Computed values

[DFT (r2SCAN)] tetragonal YZn2Ga2(100) (No. 129), 6.1-Å-thick slab (remark: doubtful: the cells may differ in a second way, such as a distortion that only some of them made, so their differences needn't come from the stated change): density of states within about 0.2 eV of the Fermi level = 0.301 states/eV per atom
[DFT (r2SCAN)] monoclinic H2V2O5(100) (No. 12), 11.9-Å-thick slab: density of states within about 0.2 eV of the Fermi level = 0.408 states/eV per atom, spin polarisation near the Fermi level = 100 %, largest spin moment on one atom = 1.174 μB
[WC] tetragonal Sc4TiSb5(001) (No. 139), 14.4-Å-thick slab: density of states within about 0.2 eV of the Fermi level = 0.370 states/eV per atom
[DFT (r2SCAN)] tetragonal LaFeIrSi2(100) (No. 119), 12.2-Å-thick slab (remark: doubtful): density of states within about 0.2 eV of the Fermi level = 0.492 states/eV per atom, spin polarisation near the Fermi level = 1.14 %, largest spin moment on one atom = 2.543 μB
[DFT-PBEsol] CuAu5Sn4, (110) film, about 12 Å thick (remark: doubtful): density of states within about 0.2 eV of the Fermi level = 0.362 states/eV per atom
[HISS+SOC] Sc3RhCu2, film with its surfaces parallel to the (10-10) planes, ~8 Å slab cut parallel to the {211} planes of the cubic parent structure: density of states within about 0.2 eV of the Fermi level = 0.609 states/eV per atom
[hybrid DFT (HSE06)] NiAu2In, (100) film, about 8 Å thick ({110} on the underlying tetragonal axes) (remark: doubtful): density of states within about 0.2 eV of the Fermi level = 0.329 states/eV per atom
[DFT-PBEsol] TaMoB, film with its surfaces parallel to the (001) planes, approximately 8 Å thick, indexed in the ordered unit cell, with Re on the outermost Mo sites: density of states within about 0.2 eV of the Fermi level = 0.670 states/eV per atom
[GAM] orthorhombic Sr3Cu2O5 (No. 71): density of states within about 0.2 eV of the Fermi level = 0.243 states/eV per atom
[hybrid DFT (HSE06)] V5Ge (Cmmm), (100) surface, 6.2 Å film: density of states within about 0.2 eV of the Fermi level = 0.647 states/eV per atom
[hybrid DFT (HSE06)] YNbSi (P4/nmm), (100) surface, 11.9 Å film: density of states within about 0.2 eV of the Fermi level = 0.687 states/eV per atom
[DFT-PBEsol] La3FeC3 (Cmcm), (001) surface, 5.4 Å film: density of states within about 0.2 eV of the Fermi level = 0.746 states/eV per atom, spin polarisation near the Fermi level = 25.93 %, largest spin moment on one atom = 0.515 μB
[DFT (r2SCAN)] Ca2BiS (R-3m), (11-20) surface, 6.0 Å film (remark: doubtful): density of states within about 0.2 eV of the Fermi level = 0.441 states/eV per atom
[MGGAC] Mg5Rh6Bi, film with its surfaces parallel to the (010) planes, ~13 Å slab cut parallel to the {110} planes of the cubic parent structure: density of states within about 0.2 eV of the Fermi level = 0.403 states/eV per atom
[DFT-PBEsol] Mg2Ru2Sn, film with its surfaces parallel to the (100) planes, film thickness ~10 Å, plane indexed on the ordered lattice: density of states within about 0.2 eV of the Fermi level = 0.976 states/eV per atom
[r²SCAN+rVV10] tetragonal Y6In3O2(101) (No. 139), 9.1-Å-thick slab: density of states within about 0.2 eV of the Fermi level = 0.692 states/eV per atom
[MVS] tetragonal Ni4Al(001) (No. 87), 5.3-Å-thick slab: density of states within about 0.2 eV of the Fermi level = 1.605 states/eV per atom
[DFT (LDA)] tetragonal MoAl4(100) (No. 87), 9.8-Å-thick slab: density of states within about 0.2 eV of the Fermi level = 0.610 states/eV per atom
[HSE06+D3(BJ)] monoclinic V2MoTe6 (No. 12): density of states within about 0.2 eV of the Fermi level = 0.219 states/eV per atom
[DFT (r2SCAN)] tetragonal NiCuZnAl(110) (No. 99), 8.2-Å-thick slab: density of states within about 0.2 eV of the Fermi level = 0.376 states/eV per atom
[DFT (r2SCAN)] Mn2Zn5, (001) film, about 10 Å thick ({11-23} on the underlying hexagonal axes), with Ni for the outermost Mn: density of states within about 0.2 eV of the Fermi level = 0.418 states/eV per atom, spin polarisation near the Fermi level = -23.88 %, largest spin moment on one atom = 3.838 μB
[DFT (r2SCAN)] Mg4AgGa5 (P4/mmm), (110) surface, 4.2 Å film (remark: doubtful): density of states within about 0.2 eV of the Fermi level = 0.347 states/eV per atom
[hybrid DFT (HSE06)] Zr4GaSi, film with its surfaces parallel to the (101) planes, approximately 8 Å thick, indexed in the ordered unit cell, with Cd on the outermost Ga sites: density of states within about 0.2 eV of the Fermi level = 0.698 states/eV per atom
[r²SCAN+SOC] tetragonal YAu2Ga2(100) (No. 139), 7.9-Å-thick slab: density of states within about 0.2 eV of the Fermi level = 0.538 states/eV per atom